Calculations on the (021) surface of Mg15ZrSi16O48 (Cmm2, No. 35) with r²SCAN (remark: may be polar) yield a surface energy per unit area of 1.0 J/m².